{"compound": "ZrO2", "system": "thin (101)-oriented layer, ≈15-Å-thick layer", "method": "DFT-PBEsol", "ionisation energy [eV]": 6.82}
{"compound": "NaCoF4", "space_group": "No. 65", "system": "O_{F} center (next to 1 Co), with 25% oxygen", "method": "DFT (r2SCAN)", "total magnetic moment per cell [μB]": 3, "largest atomic spin magnetic moment [μB]": 2.053}
{"compound": "Te-I", "method": "DFT-PBEsol", "calculated HOMO-LUMO gap [eV]": 0.087}
{"compound": "TaNb3S4Se4", "space_group": "No. 156", "system": "substitutional vanadium on the Nb site (site 2 of 3), 1 in every 9 substituted", "method": "PBE+D3(BJ)", "lattice constant a [Å]": 3.354, "lattice parameter c [Å]": 23.94, "average distance from the dopant site to its 6 nearest neighbors [Å]": 2.512, "atomic volume change ΔΩ/Ω0 [%]": -0.615}
{"compound": "face-centered cubic Cd (111)", "system": "17.7 Å thick layer", "method": "DFT-PBEsol", "mean NN distance [Å]": 3.070, "extent of the slab's atomic coordinates along the surface normal [Å]": 15.19, "minimum nearest-neighbour distance [Å]": 3.055}
{"compound": "BaTiO3", "space_group": "No. 38", "system": "at a (001) biaxial strain of +1%", "measured": "unstrained BaTiO3 (tetragonal perovskite): band gap = 3.2 eV (approximate value)", "method": "hybrid DFT (HSE06)", "calculated largest energy gap near the Fermi level [eV]": 3.506, "calculated HOMO-LUMO gap [eV]": 3.506}
{"compound": "WMoSe2S2", "space_group": "No. 187", "system": "neutral S_{W} center, relative to the pure elements, supercell of 24 atoms", "method": "rev-vdW-DF2", "E_form [eV]": 5.25}
{"compound": "Cd2HgS2Te", "space_group": "No. 156", "system": "P_{S} center (next to 3 Cd and 1 Hg), 1 in every 8 substituted", "method": "DFT (r2SCAN)", "lattice constant a [Å]": 4.280, "lattice parameter c [Å]": 10.76, "average distance from the dopant site to its 4 nearest neighbors [Å]": 2.479, "atomic volume change ΔΩ/Ω0 [%]": -0.737}
{"compound": "ordered GaAs0.5Sb0.5", "space_group": "No. 156", "system": "neutral V_{As} center, relative to the pure elements, supercell of 36 atoms", "method": "DFT-PBE", "E_form [eV]": 2.29}
{"compound": "CrVO4 (110)", "space_group": "No. 109", "system": "6.8 Å thick layer", "method": "DFT-PBE", "electron affinity [eV]": 5.94}
{"compound": "ordered Sc0.75In0.25N", "space_group": "No. 65", "system": "neutral V_{In} center, supercell of 32 atoms", "method": "DFT-PBEsol", "remark": "doubtful", "total magnetic moment per cell [μB]": 0.002, "largest atomic spin magnetic moment [μB]": 0.000}
{"compound": "In2GaAl3Sb2As4", "space_group": "No. 8", "method": "DFT-PBEsol", "conduction-band effective mass [m_0]": 0.04}
{"compound": "Sc2AlInN4", "space_group": "No. 25", "method": "DFT-PBEsol", "remark": "doubtful", "directionally averaged hole effective mass (harmonic mean) [m_0]": 0.585}
{"compound": "Mo3S4Se2", "space_group": "No. 8", "method": "PET-OMAD-S+D3(BJ) (machine-learned potential)", "lowest ω_opt(Γ) (< 0 if imaginary) [1/cm]": 122.6}
{"compound": "perovskite-type RbNbO3", "space_group": "No. 38", "system": "neutral V_{O} center (next to 1 Nb), supercell of 30 atoms", "method": "DFT-PBEsol", "maximum host-atom displacement Δr_max [Å]": 0.384}
{"compound": "PdAs2", "space_group": "No. 139", "system": "isolated sheet, 3-layer", "method": "PBE+D3(BJ)", "mean NN distance [Å]": 2.704, "distance between the outermost atomic planes [Å]": 15.26, "mean interlayer spacing ⟨d⟩ [Å]": 5.886}
{"compound": "Ta2TiC3", "space_group": "P-3m1", "system": "(10-10) surface, 10.8 Å film", "method": "DFT-PBEsol", "specific surface energy [J/m2]": 4.14}
{"compound": "ordered ZnSe0.2Te0.8", "space_group": "No. 160", "method": "r2SCAN+D3(BJ)", "directionally averaged hole effective mass (harmonic mean) [m_0]": 0.245}
{"compound": "BaSr3F4Cl4", "space_group": "I4mm", "method": "PBE+D3(BJ)", "remark": "doubtful: it includes the strain energy of another functional's geometry", "ΔHf [eV atom⁻¹]": -3.39}
{"compound": "Cd3HgZnTe5", "space_group": "No. 160", "method": "DFT-PBE", "lattice constant a [Å]": 4.622, "lattice parameter c [Å]": 56.75, "density [g/cm^3]": 5.889, "mean NN distance [Å]": 2.811, "minimum nearest-neighbour distance [Å]": 2.683}
{"compound": "InGa5Se6", "system": "isolated sheet", "method": "PBE+D3(BJ)", "remark": "doubtful: it includes the strain energy of another functional's geometry", "ΔE_mix vs. isostructural 2D InSe and 2D GaSe [meV/atom]": 6.404}
{"compound": "In6Te3Se2S", "space_group": "No. 8", "system": "isolated sheet, 2-layer", "method": "PBE+D3(BJ)", "remark": "doubtful", "electron affinity [eV]": 4.27}
{"compound": "orthorhombic Co2Si (010)", "system": "3.7 Å thick layer", "method": "DFT-PBE", "magnetic moment per atom [μB per atom]": 0.79}
{"compound": "TiGeSi (110)", "space_group": "No. 22", "system": "6.3 Å thick layer", "method": "PET-OMat-S (machine-learned potential)", "specific surface energy [J/m2]": 1.47}
{"compound": "HfZrMo2S8", "space_group": "Pm", "method": "r2SCAN+rVV10", "remark": "doubtful", "density of states within about 0.4 eV of the Fermi energy [states/eV per atom]": 0.153}
{"compound": "BiSbSTe2", "space_group": "No. 160", "method": "PBE+D3(BJ)", "lattice constant a [Å]": 4.193, "lattice parameter c [Å]": 29.01}
{"compound": "ordered PbTe0.5Se0.5", "space_group": "No. 26", "method": "DFT-PBEsol", "lattice constant a [Å]": 4.438, "lattice constant b [Å]": 4.439, "lattice parameter c [Å]": 12.70, "density [g/cm^3]": 8.242, "mean NN distance [Å]": 3.030, "minimum nearest-neighbour distance [Å]": 2.949}
{"compound": "A15 Nb3Pb", "space_group": "Pm-3n", "system": "neutral H interstitial, 32-atom cell", "method": "DFT-PBE", "maximum host-atom displacement Δr_max [Å]": 0.112}
{"compound": "In4Ga2P3As3", "space_group": "Cm", "method": "DFT-PBEsol", "ΔHf [eV atom⁻¹]": -0.23}
{"compound": "Hf2ZrTiO8", "space_group": "No. 6", "system": "neutral V_{O} center (next to 3 Hf and 1 Zr), relative to the pure elements, supercell of 24 atoms", "method": "DFT-PBEsol", "E_form [eV]": 6.30}
{"compound": "MgCdTi2O6", "space_group": "R3", "method": "LDA (VWN)", "calculated energy band gap [eV]": 3.01}
{"compound": "Ta2NbGe6", "space_group": "C222", "system": "(001) surface, 6.8 Å film", "method": "DFT-PBEsol", "density of states within about 0.2 eV of the Fermi energy [states/eV per atom]": 0.951}